According to r²SCAN+U+rVV10, CsWCl6 (cesium hexachlorotungstate(V)) (C2/c, No. 15) has a stiffness coefficient c11 of 30.0 GPa, a stiffness coefficient c12 of 8.6 GPa, a stiffness coefficient c13 of 8.9 GPa, a stiffness coefficient c22 of 23.2 GPa, a stiffness coefficient c23 of 9.3 GPa and a stiffness coefficient c33 of 26.5 GPa.
According to r²SCAN+rVV10 shifted to the HSE06 gap, Se2S (C2, No. 5) has a refractive index in the long-wavelength limit of 2.84, an ε_∞ of 8.07, a n at 589 nm of 3.29, a birefringence in the long-wavelength limit of 0.675, a birefringence value (Δn) at λ = 589 nm of 0.827 and a threshold energy for direct absorption of 1 per micrometer of 2.26 eV.
At the r²SCAN + SOC level, chalcopyrite cadmium tin phosphide (I-42d, No. 122) shows a r2SCAN-calculated gap including spin-orbit effects of 0.83 eV. Experimentally, CdSnP2 (I-42d) has a band gap of 1.17 eV (chalcopyrite, direct, lowest interband transition A).
According to r²SCAN, OI-hafnia has a m_e* of 1.30 m_e.
At the r²SCAN+rVV10 level, CaLaSbTe (R3m) shows a shortest La–Sb bond length of 3.18 Å, a shortest Ca–Sb bond length of 3.19 Å and a shortest Ca–Te bond length of 3.25 Å.
According to r²SCAN, Al8AgCa3 (R3m, No. 160) has a crystal density of 3.00 g/cc.
At the r²SCAN+U level, PaMnRbO5 (Cc, No. 9) shows an effective electron mass along a* of 2.8 m_e, an effective mass of electrons along the crystallographic b axis of 4.4 m_e and an effective electron mass in the c direction of 21 m_e.
According to r²SCAN, dolomite-type CaSnB2O6 has a number of electrons in occupied 2p states per O atom of 5.0 and a centroid of the occupied O 2p PDOS (E_VBM = 0) of -2.52 eV.